Relaxed structures from a DFT study of CH2 adsorbed on Ru(0001) precovered with 1.3 dmbd per nm²

They can include metastable forms and reference structures, such as a clean host or a free molecule. Learned potentials proposed many of the starting structures, and made any amorphous part.

A slab (C13H22Ru100), relaxed in rev-vdW-DF2 with the first 50 atoms held:
135
Lattice="13.5531 0 0 -6.7765 11.7373 0 0 0 25" pbc="T T F"
Ru 0 1.565 6
Ru 2.711 1.565 6
Ru 5.421 1.565 6
Ru 8.132 1.565 6
Ru 10.842 1.565 6
Ru -1.355 3.912 6
Ru 1.355 3.912 6
Ru 4.066 3.912 6
Ru 6.777 3.912 6
Ru 9.487 3.912 6
Ru -2.711 6.26 6
Ru 0 6.26 6
Ru 2.711 6.26 6
Ru 5.421 6.26 6
Ru 8.132 6.26 6
Ru -4.066 8.607 6
Ru -1.355 8.607 6
Ru 1.355 8.607 6
Ru 4.066 8.607 6
Ru 6.776 8.607 6
Ru -5.421 10.955 6
Ru -2.711 10.955 6
Ru 0 10.955 6
Ru 2.711 10.955 6
Ru 5.421 10.955 6
Ru 1.355 0.782 8.138
Ru 4.066 0.782 8.138
Ru 6.777 0.782 8.138
Ru 9.487 0.782 8.138
Ru 12.198 0.782 8.138
Ru 0 3.13 8.138
Ru 2.711 3.13 8.138
Ru 5.421 3.13 8.138
Ru 8.132 3.13 8.138
Ru 10.843 3.13 8.138
Ru -1.355 5.477 8.138
Ru 1.355 5.477 8.138
Ru 4.066 5.477 8.138
Ru 6.777 5.477 8.138
Ru 9.487 5.477 8.138
Ru -2.711 7.825 8.138
Ru 0 7.825 8.138
Ru 2.711 7.825 8.138
Ru 5.421 7.825 8.138
Ru 8.132 7.825 8.138
Ru -4.066 10.172 8.138
Ru -1.355 10.172 8.138
Ru 1.355 10.172 8.138
Ru 4.066 10.172 8.138
Ru 6.777 10.172 8.138
Ru 10.838 1.559 10.231
Ru 1.369 3.92 10.244
Ru -0.006 1.564 10.294
Ru 2.7 1.584 10.273
Ru 5.431 1.58 10.269
Ru 8.13 1.57 10.291
Ru -1.364 3.912 10.29
Ru 4.057 3.917 10.278
Ru 6.772 3.918 10.253
Ru 9.495 3.901 10.282
Ru -2.702 6.265 10.28
Ru 0.005 6.253 10.286
Ru 2.709 6.255 10.28
Ru 5.423 6.267 10.282
Ru 8.125 6.267 10.271
Ru -4.062 8.61 10.258
Ru -1.36 8.617 10.271
Ru 1.351 8.614 10.268
Ru 4.072 8.61 10.274
Ru 6.777 8.613 10.265
Ru -5.409 10.942 10.278
Ru 2.707 10.943 10.276
Ru -2.716 10.951 10.267
Ru -0.002 10.954 10.274
Ru 5.422 10.958 10.284
Ru 1.328 0.756 12.322
Ru 4.087 0.843 12.335
Ru 6.774 0.798 12.347
Ru 12.226 0.777 12.347
Ru 5.393 3.163 12.333
Ru -1.371 5.51 12.329
Ru 4.102 5.503 12.335
Ru 6.753 5.496 12.341
Ru 9.478 5.517 12.341
Ru -2.699 7.801 12.329
Ru 0.025 7.795 12.333
Ru 2.701 7.825 12.339
Ru 5.423 7.832 12.34
Ru 8.099 7.847 12.316
Ru 4.072 10.135 12.334
Ru 1.395 10.152 12.33
Ru 6.755 10.181 12.331
Ru 9.474 0.746 12.354
Ru 0.015 3.135 12.363
Ru 2.78 3.108 12.419
Ru 10.855 3.112 12.441
Ru 8.142 3.155 12.445
Ru 1.353 5.555 12.42
Ru -4.091 10.173 12.435
Ru -1.358 10.195 12.41
C 1.448 3.967 13.741
C 10.648 1.664 14.107
H 0.451 3.359 14.101
C 8.354 4.596 14.139
C -1.487 11.662 14.127
H 9.797 0.882 14.234
H 9.208 5.367 14.248
H 4.415 0.624 14.324
H 6.199 0.409 14.544
C 10.247 3.006 14.513
C 8.761 3.251 14.517
H 11.558 1.238 14.58
H 7.455 5.016 14.629
C -3.039 9.729 14.626
C -1.677 10.272 14.551
C -4.22 10.535 14.598
H 1.831 4.212 14.747
H -2.529 7.579 14.675
H -4.152 11.606 14.815
H -5.125 10.071 15.001
H -4.222 7.981 15.11
C -3.182 8.328 15.177
H 0.385 10.084 15.165
H -0.513 8.563 15.262
H 6.865 2.718 15.426
H -2.566 4.833 15.442
C -0.597 9.65 15.409
H 8.098 1.433 15.516
H -1.417 3.48 15.468
C 7.939 2.521 15.56
C 11.071 3.74 15.551
H -2.88 8.321 16.242
H -0.802 9.836 16.481
H 8.227 2.859 16.574
H 10.727 3.475 16.569

A slab (C13H22Ru100), relaxed in rev-vdW-DF2 with the first 50 atoms held:
135
Lattice="13.5531 0 0 -6.7765 11.7373 0 0 0 25" pbc="T T F"
Ru 0 1.565 6
Ru 2.711 1.565 6
Ru 5.421 1.565 6
Ru 8.132 1.565 6
Ru 10.842 1.565 6
Ru -1.355 3.912 6
Ru 1.355 3.912 6
Ru 4.066 3.912 6
Ru 6.777 3.912 6
Ru 9.487 3.912 6
Ru -2.711 6.26 6
Ru 0 6.26 6
Ru 2.711 6.26 6
Ru 5.421 6.26 6
Ru 8.132 6.26 6
Ru -4.066 8.607 6
Ru -1.355 8.607 6
Ru 1.355 8.607 6
Ru 4.066 8.607 6
Ru 6.776 8.607 6
Ru -5.421 10.955 6
Ru -2.711 10.955 6
Ru 0 10.955 6
Ru 2.711 10.955 6
Ru 5.421 10.955 6
Ru 1.355 0.782 8.138
Ru 4.066 0.782 8.138
Ru 6.777 0.782 8.138
Ru 9.487 0.782 8.138
Ru 12.198 0.782 8.138
Ru 0 3.13 8.138
Ru 2.711 3.13 8.138
Ru 5.421 3.13 8.138
Ru 8.132 3.13 8.138
Ru 10.843 3.13 8.138
Ru -1.355 5.477 8.138
Ru 1.355 5.477 8.138
Ru 4.066 5.477 8.138
Ru 6.777 5.477 8.138
Ru 9.487 5.477 8.138
Ru -2.711 7.825 8.138
Ru 0 7.825 8.138
Ru 2.711 7.825 8.138
Ru 5.421 7.825 8.138
Ru 8.132 7.825 8.138
Ru -4.066 10.172 8.138
Ru -1.355 10.172 8.138
Ru 1.355 10.172 8.138
Ru 4.066 10.172 8.138
Ru 6.777 10.172 8.138
Ru 2.709 1.565 10.245
Ru -1.362 3.918 10.237
Ru 0.001 10.951 10.234
Ru 0.003 1.569 10.281
Ru 5.432 1.557 10.282
Ru 8.129 1.566 10.269
Ru 10.851 1.578 10.283
Ru 1.354 3.909 10.294
Ru 4.06 3.918 10.276
Ru 6.786 3.913 10.281
Ru 9.496 3.916 10.293
Ru -2.713 6.259 10.28
Ru -0.002 6.25 10.277
Ru 2.713 6.268 10.266
Ru 5.427 6.262 10.257
Ru 8.122 6.272 10.274
Ru -4.068 8.612 10.273
Ru -1.36 8.595 10.27
Ru 1.359 8.611 10.28
Ru 4.077 8.598 10.278
Ru 6.771 8.605 10.265
Ru -5.41 10.971 10.279
Ru -2.709 10.96 10.293
Ru 2.708 10.953 10.284
Ru 5.414 10.96 10.268
Ru 12.205 0.74 12.333
Ru 1.353 0.808 12.33
Ru 9.529 0.805 12.34
Ru 2.703 3.149 12.335
Ru 8.177 3.142 12.337
Ru 5.403 3.171 12.344
Ru 6.788 5.438 12.333
Ru 1.408 5.502 12.334
Ru 4.032 5.496 12.318
Ru 9.462 5.487 12.331
Ru -2.667 7.797 12.333
Ru -0.001 7.774 12.335
Ru 2.686 7.831 12.33
Ru -1.362 10.136 12.348
Ru 4.037 10.195 12.325
Ru 6.802 10.232 12.338
Ru 6.807 0.765 12.429
Ru 0.015 3.117 12.373
Ru 10.778 3.096 12.42
Ru -1.356 5.547 12.416
Ru 5.396 7.827 12.428
Ru 8.135 7.845 12.409
Ru -4.07 10.195 12.35
Ru 1.391 10.166 12.355
Ru 4.082 0.801 12.459
C -1.427 3.956 13.731
H -0.416 3.377 14.105
C 7.999 9.322 14.127
C -0.16 11.033 14.084
C 4.334 2.237 14.156
H -1.018 10.26 14.223
H 5.188 3.009 14.256
H 7.122 10.018 14.331
C 6.231 0.642 14.499
C 4.745 0.89 14.522
C 7.817 7.929 14.547
H -4.647 9.808 14.545
H 6.972 5.228 14.641
C 6.458 7.379 14.622
C 5.273 8.177 14.596
H 0.75 10.598 14.555
H 3.439 2.652 14.654
H -1.829 4.181 14.735
H 5.334 9.247 14.813
H 4.37 7.707 14.995
H 5.281 5.625 15.1
C 6.322 5.972 15.158
H -3.674 7.75 15.165
H 8.983 6.225 15.262
H 8.147 1.124 15.393
H 6.976 2.456 15.444
C 8.898 7.313 15.409
H 2.859 0.361 15.455
C 7.081 1.363 15.525
H -2.689 10.807 15.522
C 3.934 0.158 15.573
H 6.638 5.949 16.219
H 6.78 1.067 16.549
H 8.692 7.499 16.481
H 4.237 0.491 16.584

A slab (C13H22Ru100), relaxed in rev-vdW-DF2 with the first 50 atoms held:
135
Lattice="13.5531 0 0 -6.7765 11.7373 0 0 0 25" pbc="T T F"
Ru 0 1.565 6
Ru 2.711 1.565 6
Ru 5.421 1.565 6
Ru 8.132 1.565 6
Ru 10.842 1.565 6
Ru -1.355 3.912 6
Ru 1.355 3.912 6
Ru 4.066 3.912 6
Ru 6.777 3.912 6
Ru 9.487 3.912 6
Ru -2.711 6.26 6
Ru 0 6.26 6
Ru 2.711 6.26 6
Ru 5.421 6.26 6
Ru 8.132 6.26 6
Ru -4.066 8.607 6
Ru -1.355 8.607 6
Ru 1.355 8.607 6
Ru 4.066 8.607 6
Ru 6.776 8.607 6
Ru -5.421 10.955 6
Ru -2.711 10.955 6
Ru 0 10.955 6
Ru 2.711 10.955 6
Ru 5.421 10.955 6
Ru 1.355 0.782 8.138
Ru 4.066 0.782 8.138
Ru 6.777 0.782 8.138
Ru 9.487 0.782 8.138
Ru 12.198 0.782 8.138
Ru 0 3.13 8.138
Ru 2.711 3.13 8.138
Ru 5.421 3.13 8.138
Ru 8.132 3.13 8.138
Ru 10.843 3.13 8.138
Ru -1.355 5.477 8.138
Ru 1.355 5.477 8.138
Ru 4.066 5.477 8.138
Ru 6.777 5.477 8.138
Ru 9.487 5.477 8.138
Ru -2.711 7.825 8.138
Ru 0 7.825 8.138
Ru 2.711 7.825 8.138
Ru 5.421 7.825 8.138
Ru 8.132 7.825 8.138
Ru -4.066 10.172 8.138
Ru -1.355 10.172 8.138
Ru 1.355 10.172 8.138
Ru 4.066 10.172 8.138
Ru 6.777 10.172 8.138
Ru 10.841 1.564 10.23
Ru 1.364 3.92 10.241
Ru -2.709 6.259 10.248
Ru -2.706 10.946 10.24
Ru 0.01 1.567 10.286
Ru 2.709 1.57 10.279
Ru 5.42 1.564 10.282
Ru 8.133 1.563 10.276
Ru -1.359 3.907 10.291
Ru 4.059 3.915 10.28
Ru 6.777 3.913 10.275
Ru 9.489 3.908 10.287
Ru 2.708 6.247 10.295
Ru -0.002 6.253 10.272
Ru 5.425 6.262 10.27
Ru 8.13 6.255 10.27
Ru -4.065 8.619 10.277
Ru -1.363 8.606 10.276
Ru 1.352 8.601 10.271
Ru 4.069 8.597 10.258
Ru 6.759 8.616 10.267
Ru -5.42 10.943 10.271
Ru 5.418 10.948 10.286
Ru 0.003 10.963 10.274
Ru 2.711 10.967 10.28
Ru 1.333 0.742 12.326
Ru 6.781 0.814 12.329
Ru 12.242 0.772 12.341
Ru 5.417 3.118 12.338
Ru 10.834 3.147 12.349
Ru 8.106 3.153 12.335
Ru 9.493 5.445 12.34
Ru -1.377 5.487 12.325
Ru 4.115 5.497 12.337
Ru 6.745 5.45 12.334
Ru -0.005 7.777 12.332
Ru 2.702 7.786 12.345
Ru 5.432 7.808 12.334
Ru 8.092 7.802 12.347
Ru 1.332 10.145 12.341
Ru -1.329 10.174 12.346
Ru 6.772 10.166 12.335
Ru 4.06 0.816 12.353
Ru 9.491 0.806 12.443
Ru 0.011 3.142 12.36
Ru 2.778 3.092 12.417
Ru 1.346 5.552 12.419
Ru -2.73 7.82 12.44
Ru -4.064 10.207 12.449
Ru 4.044 10.169 12.44
C 1.451 3.961 13.734
C 10.866 1.349 14.102
H 0.445 3.362 14.099
C -4.104 7.284 14.128
C 2.692 9.636 14.143
C -2.701 10.733 14.117
H 11.962 0.996 14.229
H 8.353 7.631 14.25
H -1.603 10.378 14.232
H 1.596 9.981 14.254
C 9.898 0.335 14.507
C -3.136 8.303 14.51
C -3.664 9.715 14.515
C 3.653 10.662 14.515
H 10.785 2.351 14.575
H 9.539 6.291 14.611
H 2.784 8.646 14.629
H -2.783 11.73 14.597
H 1.843 4.196 14.739
H 7.953 0.059 15.449
H 8.519 1.74 15.415
H -1.736 6.909 15.403
H 5.058 9.278 15.413
H 7.94 9.434 15.445
H 5.601 10.97 15.443
H -5.041 11.115 15.429
C 8.846 0.697 15.535
C -2.077 7.946 15.534
H -1.194 8.598 15.454
C -4.72 10.069 15.542
C 4.719 10.317 15.535
H 9.253 0.573 16.558
H -2.487 8.052 16.557
H -4.318 9.935 16.565
H 4.316 10.433 16.559

A slab (C13H22Ru100), relaxed in rev-vdW-DF2 with the first 50 atoms held:
135
Lattice="13.5531 0 0 -6.7765 11.7373 0 0 0 25" pbc="T T F"
Ru 0 1.565 6
Ru 2.711 1.565 6
Ru 5.421 1.565 6
Ru 8.132 1.565 6
Ru 10.842 1.565 6
Ru -1.355 3.912 6
Ru 1.355 3.912 6
Ru 4.066 3.912 6
Ru 6.777 3.912 6
Ru 9.487 3.912 6
Ru -2.711 6.26 6
Ru 0 6.26 6
Ru 2.711 6.26 6
Ru 5.421 6.26 6
Ru 8.132 6.26 6
Ru -4.066 8.607 6
Ru -1.355 8.607 6
Ru 1.355 8.607 6
Ru 4.066 8.607 6
Ru 6.776 8.607 6
Ru -5.421 10.955 6
Ru -2.711 10.955 6
Ru 0 10.955 6
Ru 2.711 10.955 6
Ru 5.421 10.955 6
Ru 1.355 0.782 8.138
Ru 4.066 0.782 8.138
Ru 6.777 0.782 8.138
Ru 9.487 0.782 8.138
Ru 12.198 0.782 8.138
Ru 0 3.13 8.138
Ru 2.711 3.13 8.138
Ru 5.421 3.13 8.138
Ru 8.132 3.13 8.138
Ru 10.843 3.13 8.138
Ru -1.355 5.477 8.138
Ru 1.355 5.477 8.138
Ru 4.066 5.477 8.138
Ru 6.777 5.477 8.138
Ru 9.487 5.477 8.138
Ru -2.711 7.825 8.138
Ru 0 7.825 8.138
Ru 2.711 7.825 8.138
Ru 5.421 7.825 8.138
Ru 8.132 7.825 8.138
Ru -4.066 10.172 8.138
Ru -1.355 10.172 8.138
Ru 1.355 10.172 8.138
Ru 4.066 10.172 8.138
Ru 6.777 10.172 8.138
Ru 1.364 3.918 10.24
Ru -0.006 1.566 10.284
Ru 2.705 1.572 10.266
Ru 5.406 1.563 10.273
Ru 8.136 1.561 10.27
Ru 10.837 1.567 10.257
Ru -1.354 3.911 10.299
Ru 4.053 3.914 10.291
Ru 6.777 3.915 10.275
Ru 9.484 3.91 10.277
Ru 8.128 6.246 10.261
Ru -2.715 6.276 10.284
Ru 0.004 6.254 10.267
Ru 2.708 6.251 10.282
Ru 5.423 6.262 10.273
Ru -4.063 8.606 10.266
Ru -1.362 8.614 10.269
Ru 1.356 8.608 10.277
Ru 4.067 8.61 10.275
Ru 6.767 8.608 10.267
Ru -5.419 10.948 10.271
Ru -2.714 10.949 10.267
Ru 0.002 10.949 10.283
Ru 2.713 10.964 10.284
Ru 5.417 10.959 10.279
Ru 1.34 0.772 12.322
Ru 4.019 0.807 12.33
Ru 6.721 0.782 12.337
Ru 12.217 0.77 12.324
Ru 10.865 3.149 12.331
Ru -1.388 5.486 12.327
Ru 4.103 5.508 12.337
Ru 6.761 5.507 12.33
Ru 9.487 5.468 12.322
Ru 0.038 7.803 12.326
Ru 2.702 7.817 12.34
Ru 5.378 7.804 12.339
Ru 8.08 7.806 12.339
Ru 1.373 10.135 12.326
Ru -1.325 10.185 12.341
Ru 4.085 10.153 12.333
Ru 9.501 0.756 12.441
Ru -0.005 3.118 12.371
Ru 2.769 3.087 12.42
Ru 5.383 3.133 12.356
Ru 8.122 3.123 12.41
Ru 1.347 5.546 12.417
Ru -2.701 7.799 12.426
Ru -4.073 10.168 12.402
Ru 6.743 10.181 12.358
C 1.434 3.959 13.736
C 6.912 2.272 14.122
H 0.425 3.373 14.107
C -5.3 9.302 14.114
H 6.74 1.159 14.306
H 8.101 8.19 14.314
H 6.039 2.815 14.546
C 8.216 2.784 14.55
H 7.368 9.832 14.533
C -4.011 9.855 14.539
H -1.234 10.506 14.527
C 9.24 0.44 14.601
C 9.361 1.865 14.619
H 10.986 3.366 14.642
C -2.911 7.548 14.6
C -2.837 8.976 14.604
H 1.831 4.195 14.739
H -3.861 7.062 14.84
H 1.499 11.709 14.823
H -2.039 7.023 15.001
H 3.313 11.618 15.001
H 11.47 1.703 15.094
H -0.723 8.873 15.082
C -1.55 9.594 15.099
H 3.621 0.005 15.239
C 10.654 2.434 15.158
H 7.364 4.663 15.187
H -4.924 11.707 15.169
H 9.136 4.618 15.294
C 8.224 4.018 15.426
C -4.034 11.1 15.4
H -1.682 9.956 16.136
H 10.521 2.719 16.219
H 8.156 3.732 16.494
H -4.07 10.827 16.473
